First-principles data

PET-MAD-S 1.6 (machine-learned potential) run on TiNbAl₆ (space group C2/m, #12), neutral Ti-on-Al antisite (next to 8 Al, 3 Nb and 1 Ti), 24 atoms per supercell, pure elements as reference finished: defect formation energy = 0.91 eV
DFT-PBEsol run on ordered Si₀.₅Ge₀.₅ (space group Pmma, #51), neutral Ge vacancy, Ge-rich environment, 32 atoms per supercell finished: defect formation energy = 2.99 eV
DFT-PBE run on β-strontium disilicide, neutral Sr vacancy, Sr-rich environment, 30 atoms per supercell finished: defect formation energy = 3.25 eV
vdW-DF run on corundum-type In2O3 (space group R-3c), neutral In vacancy, 30-atom cell, O-rich (remark: doubtful: it includes the strain energy of another functional's geometry) finished: defect formation energy = 4.28 eV
DFT-PBE run on YScAlN3 (space group P3m1), neutral Y-on-Sc antisite, 24-atom cell, from the pure elements finished: defect formation energy = 0.90 eV
DFT-PBE run on ordered Ge₀.₅Si₀.₅O₂ (space group C222₁, #20), neutral F interstitial defect, 24 atoms per supercell, pure elements as reference finished: defect formation energy = 0.45 eV
DFT-PBE run on Nb4AsP3 (space group Cm), neutral P vacancy (site 2 of 3), 24-atom cell, from the pure elements finished: defect formation energy = 4.27 eV
DFT-PBEsol run on Hf2ZrTiO8 (space group Pm), neutral O vacancy (next to 3 Hf and 1 Zr), 24-atom cell, from the pure elements finished: defect formation energy = 6.30 eV
DFT-PBE run on wurtzite boron nitride, neutral N vacancy, N-rich environment, 48 atoms per supercell finished: defect formation energy = 7.73 eV
DFT (LDA) run on rhombohedral aluminum fluoride, neutral F vacancy, F-rich environment, 32 atoms per supercell (remark: doubtful: it includes the strain energy of another functional's geometry) finished: defect formation energy = 7.37 eV
r2SCAN+rVV10 run on AgCd₂AlTe₄ (space group Pmm2, #25), neutral Al interstitial, 32 atoms per supercell, pure elements as reference (remark: doubtful: it includes the strain energy of another functional's geometry) finished: defect formation energy = 1.80 eV
MACE-MPA-0+D3(BJ) (machine-learned potential) run on HfSnS₃Se (space group P3m1, #156), neutral S vacancy (site 1 of 3), 24 atoms per supercell, pure elements as reference finished: defect formation energy = 1.87 eV